Simulation summary

SrAg5 (#216)
functional: WC
formation energy: -0.15 eV/atom

Ti2SiGe3 (Cm)
functional: PET-OMAD-S (machine-learned potential)
formation energy: -0.39 eV/atom